HSE06 hybrid DFT gives the complex formed by Zr-site Al and Hf-site W in ordered Hf<sub>0.5</sub>Zr<sub>0.5</sub>O<sub>2</sub> (Pc, monoclinic) (polar orthorhombic phase, Hf and Zr in alternate (001) planes, charge -3, spin 1, about C1 symmetry, nucleus: O with 1 Al at 1.83 Å, 1 W at 2.09 Å and 1 Zr at 2.12 Å, 2.09 Å from the atom with the most spin) (remark: the sign means little, as η is near 1) a quadrupole coupling eQVzz/h of ¹⁷O of 2.99 MHz and a field-gradient asymmetry η of 0.95.
r2SCAN meta-GGA predicts that C on Si's site next to interstitial H in α-quartz SiO2 (P3221) (net spin 0 μB at charge +1 and 1 μB at charge 0, in a metastable form at charge +1) (remark: it has rearranged away from the named sites; one charge is never the lowest (negative U)) has a mass-weighted displacement ΔQ between the charge states (+1/0) of 2.58 amu^½ Å and a largest displacement of an atom between the charge states (+1/0) of 0.61 Å.
RPBE//r2SCAN+rVV10 gives the etch step (*Si)2(*SiH)SiH + HCl(g) → (*Si)2SiHCl + *SiH2 (HCl breaking the Si-Si dimer bond; biaxially strained by +2%) on Si(100)-(2×1), with one H on each dimer atom (1.23 nm² cell) (remark: not checked against measurements) an adsorption energy before reaction (negative if bound) of 0.15 eV.
transition-state theory with Eckart tunneling on ωB97M-V//ωB97X-D3(BJ) predicts that the gas-phase abstraction SiHCl3 + O → SiCl3 + OH has a log10 of the reaction probability per collision (100 °C, high-pressure limit) of -3.6, a log10 of the reaction probability per collision (200 °C, high-pressure limit) of -3.5, a log10 of the reaction probability per collision (300 °C, high-pressure limit) of -3.3 and a log10 of the reaction probability per collision (400 °C, high-pressure limit) of -3.2.
r2SCAN meta-GGA predicts that Zn-Sn co-doped wurtzite GaN with 25% Zn and 25% Sn on the cation sites (stress-free, one quasi-random Ga24Zn12Sn12N48 cell) (remark: not checked against measurements; the gap is narrow, which makes responses unsure) has a static permittivity perpendicular to c (at fixed strain) of 12.05 and a static permittivity along c (at fixed strain) of 13.40.
rev-vdW-DF2 predicts that WO on Si-terminated tetragonal WSi<sub>2</sub>(112) with 12.1 preadsorbed O atoms per nm² (1.24 nm² cell) (remark: the surface itself rearranges; the layer rearranges into a higher form than its reference, and a lower one may exist; may include a further rebuilding of the surface) has a shortest bond from adsorbate W to surface Si of 2.40 Å, a shortest bond from adsorbate W to surface W of 2.47 Å, a shortest bond from adsorbate O to surface Si of 1.68 Å and a W-O bond length within the adsorbate of 1.91 Å.
harmonic transition-state theory on r2SCAN+rVV10//rev-vdW-DF2 predicts that the reaction TaCp2* + H* → Ta(Cp)* + CpH* on Si-terminated TaSi2(10-12) (remark: the same calculation in rev-vdW-DF2 missed its lab check on barriers; the saddle is only one stage's, and another may be higher; the barrier may be far too high, as the path may not begin at the reactant's lowest pose; DFT didn't follow the whole path) has a log10 of the forward rate constant in s⁻¹ (200 °C, per site at unit coverages) of 0.6, a log10 of the forward rate constant in s⁻¹ (300 °C, per site at unit coverages) of 2.8, a log10 of the forward rate constant in s⁻¹ (400 °C, per site at unit coverages) of 4.3 and a log10 of the backward rate constant in s⁻¹ (300 °C, per site at unit coverages) of -7.5.
r2SCAN-D4//ωB97X-D3(BJ) predicts that the gas-phase dissociation VH(NHMe)3 → VH(NHMe)2 + NHMe (remark: not checked against measurements) has a bond dissociation energy at 0 K of 3.20 eV.
LC-ωPBE-D3(BJ)/SMD//B3LYP-D4 predicts that the wet-etch reaction in which aqueous H<sub>3</sub>PO<sub>4</sub> cleaves the P-O bond of PO(OH)<sub>2</sub>-OPO(OH)<sub>2</sub> (a molecular model of phosphosilicate glass) (3 further explicit waters, etchant at 1 mol/L, associative path) (remark: this method missed its lab check; the change with temperature is unreliable) has a log10 of the Eyring rate per bond in s⁻¹ (80 °C, 1 mol/L of etchant) of -3.1 and a log10 of the Eyring rate per bond in s⁻¹ (160 °C, 1 mol/L of etchant) of -0.3.
r2SCAN meta-GGA gives an O atom (bonded to 2 In and 1 Ga; 2.50 Å from the defect) at an O vacancy (charge +2; the missing O was bonded to 4 In; nearest metals In at 2.2 Å, In at 2.3 Å, In at 2.3 Å, In at 2.5 Å and In at 3.6 Å) in amorphous In-Ga oxide (In:Ga = 2:1) (remark: such values missed their lab check; a learned potential made the glass) a quadrupole coupling C_Q of ¹⁷O of 4.66 MHz and a field-gradient asymmetry η of 0.63.
GGA-PBEsol gives the band of the rock of CH3 bonded to N (the highest in wavenumber of 3 such; one mode per cell) at the reacting site before the step SiMe3* → SiMe2* + Me* (earlier: SiMe3(NMe2) dissociates at its bond to NMe2) on bare Ir(111) surface (1.0 nm² cell) (remark: not checked against measurements) an infrared intensity (per cell, field normal to the surface) of 0.7 km/mol.
HISS predicts that an In vacancy near the interface of In<sub>0.5</sub>Ga<sub>0.5</sub>As strained in-plane to the InP(001) lattice (2.2 Å into the In0.5Ga0.5As from interface 1, at a site bonded to 4 As) (remark: one site in one model; a nearby site is lower; a lower state of another sort isn't counted; a broken-symmetry spin state; the same calculation in HSE06 missed its lab check) has an effective correlation energy U (charge -2) of 0.06 eV.